{"compound": "rhombohedral MoHgSe2", "space_group": "R3m, no. 160", "method": "r2SCAN+rVV10", "bulk modulus B_0 [GPa]": 43}
{"compound": "cubic InV2Ta", "space_group": "Fm-3m, no. 225", "method": "the RPA on formation and cohesion (on r2SCAN's orbitals)", "remark": "from fcc In", "formation energy E_f at the RPA level [eV per atom]": 0.11}
{"compound": "tetragonal Mn4CN", "space_group": "I-4m2, no. 119", "method": "r2SCAN+rVV10", "magnetic moment [μ_B/atom]": 0.0}
{"compound": "triclinic MoGaTe2", "space_group": "P-1, no. 2", "method": "r2SCAN+rVV10", "enthalpy of formation [eV per atom]": -0.1}
{"compound": "cubic Pt3S2", "space_group": "I213, no. 199", "method": "r2SCAN+rVV10", "magnetic moment [μ_B/atom]": 0.0}
{"compound": "tetragonal Nb4O5", "space_group": "P42/nmc, no. 137", "method": "r2SCAN meta-GGA", "modulus of rigidity (G) [GPa]": 127, "elastic modulus (E) [GPa]": 325}
{"compound": "trigonal Nb6NaSe8", "space_group": "P-3, no. 147", "method": "r2SCAN meta-GGA", "enthalpy of formation [eV per atom]": -1.0}
{"compound": "L12 Pt3Cr", "method": "r2SCAN meta-GGA", "bulk modulus B_0 [GPa]": 237}